crystal; system; theory; remark; charge state stable throughout the band gap of amorphous InGaZn4O7 [e]
substitutional Nb on an Hf site near the amorphous HfO2/amorphous InGaZn4O7 interface; distance to interface 1 = 0.8 Å, in a-HfO2, O coordination number 5; HSE06; "one site in one model; shallow levels aren't counted; includes a wider rearrangement of the stack"; 1